First-principles data

Within PBEsol on HSE06 geometries, interstitial Ru in diamond cubic Si (Fd-3m) (charge +1, spin 1/2, about D2d symmetry, nucleus: Ru with 10 Si at 2.44 to 2.77 Å, part of the defect and with the most spin) is found to have a ∫(ρ↑ − ρ↓) dV over the atom's Voronoi cell of 0.370 electrons.
Within CCSD(T)//ωB97X-D3(BJ), ion-pair production in the gas phase (e + CrBr4 → CrBr3⁺ + Br⁻ + e) (remark: not checked against measurements; some of this molecule's thresholds have a large triples correction; a ground state's spin is unsure) is found to have a thermodynamic threshold (T = 0 K) of 8.38 eV.
A Be dopant on a Si site in α-quartz silica (#154) (M_tot = 1 μ_B at q = -1, M_tot = 0 μ_B at q = -2) was studied in HSE06 hybrid DFT (remark: such values missed their lab check), where its lattice relaxation energy in charge state -1, starting from the relaxed structure of charge state -2 equals 0.94 eV, its Huang–Rhys factor for lattice relaxation after the charge-state change -2 → -1, evaluated in charge state -1 equals 24, its ħΩ (charge -1, -1/-2 configuration coordinate) equals 28 meV, its lattice relaxation energy in charge state -2, starting from the relaxed structure of charge state -1 equals 1.62 eV, its Huang–Rhys factor for lattice relaxation after the charge-state change -1 → -2, evaluated in charge state -2 equals 44 and its ħΩ (charge -2, -1/-2 configuration coordinate) equals 31 meV.
a single O2 molecule in an interstitial position in amorphous InGaZnO4 cooled from the melt at 3 K/ps was studied in DD-PBE0 (remark: a learned potential made the glass; not checked against measurements, and a related check on crystals missed), where its standard deviation among sites neighboring voids of the 0/-2 charge-state transition level equals 0.20 eV, its standard deviation among sites neighboring voids of the 0/-1 charge-state transition level equals 0.25 eV and its standard deviation among sites neighboring voids of the -1/-2 charge-state transition level equals 0.23 eV.
Interstitial O in baddeleyite-type hafnia (charge -1, spin 1/2, about C1 symmetry, nucleus: O with 3 Hf at 2.05 to 2.10 Å, 4.44 Å from the atom with the most spin) was studied in PBEsol on HSE06 geometries (remark: this charge is never the stable one), where its Fermi contact hyperfine coupling a_iso of ¹⁷O equals -4.73 MHz, its uniaxial hyperfine constant b of the oxygen-17 nucleus (A∥ = a + 2b) equals -4.27 MHz, its ¹⁷O quadrupole coupling constant equals -0.61 MHz and its ∫(ρ↑ − ρ↓) dV over the atom's Voronoi cell equals 0.026 electrons.
An isolated 2.39 nm thick (0001) slab of hexagonal molybdenum phosphide (MoP) (#187) (15 atomic layers, Mo-terminated on both sides, T = 300 K, transport along [11-20]) was studied in RPBE on rescaled r²SCAN geometries (remark: not checked against measurements), where its Sharvin conductance per unit width equals 18.9 G₀/nm, its specific ballistic conductance G_b/A equals 0.610 ×10¹⁵ S/m², its (G_bal/A)/(G_bal/A)_bulk equals 1.01 and its conductivity relative to bulk at the same constant relaxation time equals 0.683.
polar o-Hf0.5Zr0.5O2 with 6.25% of the cations replaced by Gd and 1.56% of the O sites left vacant as compensation ((001)-oriented film, ε = -3% (biaxial), one Hf15Zr15Gd2O63 special quasirandom structure, monodomain, x1 along the long cell axis, x3 along P referenced to fluorite) was studied in r2SCAN meta-GGA (remark: not checked against measurements), where its elastic constant C44 equals 89 GPa, its elastic constant C55 equals 91 GPa and its elastic constant C66 equals 138 GPa.
Within r2SCAN meta-GGA, an O atom (bonded to 1 In and 2 Ga; 2.87 Å from the defect) at an O vacancy (charge 0; the missing O was bonded to 1 In and 3 Ga; nearest metals In at 1.5 Å, Ga at 1.6 Å, Ga at 2.7 Å, Ga at 2.7 Å and Ga at 3.1 Å) in In-Ga-O in the amorphous phase (In:Ga at. ratio 1:1) (remark: such values missed their lab check; a learned potential made the glass; includes a lasting rearrangement of the glass) is found to have a ¹⁷O quadrupole coupling constant (C_Q) of 4.90 MHz and a quadrupolar asymmetry parameter η_Q of 0.51.
Within r²SCAN+rVV10, anatase-type TiO2 with Ti-site co-doping by 1 Sr and 2 Ta per 8 formula units (lowest-energy config. found, stress σ = 0, s.g. P1, ideal anatase axes a ≤ b) (remark: not checked against measurements; includes local shifts around the defects) is found to have a mean Ti polar displacement along the a axis of 0.007 Å, a mean Ti polar displacement ⟨u_b⟩ of 0.003 Å and a mean Ti polar displacement along the c axis of 0.086 Å.
The reaction 1/2 Cl2(g) → Cl(surface) on initially bare Ru(0001), after adsorbing 5.3 Cl per nm² (0.76 nm² cell) was studied in rev-vdW-DF2//r²SCAN+rVV10 (remark: r2SCAN+rVV10 missed its lab check), where its avg. reaction energy, zero to current coverage equals -2.58 eV and its mean energy of reaction for raising the coverage from 4.0 per nm² to this value equals -2.66 eV.
Within PBEsol on HSE06 geometries, a germanium–silicon divacancy (v_Ge–v_Si) in zinc-blende SiGe (an ordered alloy, charge -2, spin 1, about Cs symmetry, nucleus: Ge with 3 Si at 2.41 to 2.42 Å, with the most spin, mean of 2 alike) (remark: not a gapped ground state in this method; the isotropic part lacks core polarization) is found to have a ⁷³Ge isotropic HF parameter a of -68.9 MHz and a uniaxial part (A∥ − A_iso)/2 of the Ge-73 hyperfine tensor of -4.47 MHz.
the gas-phase conversion of Ga(CH3)3 to Ga(SiH3)(CH3)2 via silylation by Si2H6 with release of SiH3CH3 was studied in PBE0-D3(BJ)//ωB97X-D3(BJ) (remark: not checked against measurements), where its enthalpy of reaction at 298 K equals -21.0 kJ mol⁻¹.
The hop of a single V impurity into an adjacent Mo vacancy in cubic molybdenum (Mo) (#229) (migration path of 2.73 Å, initial-to-final site vector (0.5, 0.5, 0.5) in crystal coordinates) was studied in PBEsol + a wind-force scattering model (remark: the same calculation in r2SCAN missed its lab check; its sign is often wrong in transition metals), where its K (= Z*_w·ρ, j ∥ jump direction, negative along the electron flow) equals 79 uOhm cm.
Within DD-RSH-CAM, an Au dopant on a Ga site in monoclinic gallium(III) oxide (Wyckoff position 4i, 6-fold coordinated by O, average bond length 2.00 Å) (remark: spin-orbit coupling matters here, and is left out; less sure for a partly filled d or f shell; the host's gap may be too wide) is found to have an ε(-1/-2) − E_v of 4.78 eV and an E_c − ε(-1/-2) of 0.97 eV.
Within r²SCAN+rVV10, the etch step (*N)2(*NH)SiCl + HF(g) + NH3(g) → (*N)2(*NH)SiF + HCl(g) + NH3(g) (HF replacing Cl, with NH3 as the proton's relay) on β-Si3N4(0001) surface with 6.0 Cl atoms and 6.0 NH groups per nm² (in-plane cell area of 1.50 nm²) (remark: the saddle covers only a later part of the step; charges from the smooth valence density) is found to have a net atomic charge of the reacting Si in the TS from Bader analysis of 3.06 e, a net atomic charge of the reacting Cl in the TS from Bader analysis of -0.72 e, a net atomic charge of the reacting F in the TS from Bader analysis of -0.86 e and a net atomic charge of the reacting N in the TS from Bader analysis of -1.29 e.
the aqueous cleavage of the Ge-O bond of Ge(OH)2F-OSiH3 (a cluster model of SiGe's oxide) by HF2⁻ (3 further explicit waters, etchant at 1 mol/L, associative path) was studied in r²SCAN-D4/SMD//B3LYP-D4 (remark: this method missed its lab check), where its Gibbs free energy of the reactant complex relative to the separated reactants at 25 °C equals -0.4 kJ mol⁻¹, its ΔG_TS1 relative to the sum of the isolated reactants (Ge–F bond making, T = 25 °C) equals 6.1 kJ mol⁻¹, its Gibbs free energy at 25 °C of adduct intermediate Int1 referenced to the infinitely separated reactants equals -28.5 kJ mol⁻¹, its ΔG(separated reactants → TS2) for Ge–F bond formation with transfer of H at 25 °C equals -1.1 kJ mol⁻¹, its ΔG of the second intermediate vs. separated reactants (adduct, 25 °C) equals -18.4 kJ mol⁻¹ and its ΔG(separated reactants → adduct IM3) at 25 °C equals -22.9 kJ mol⁻¹.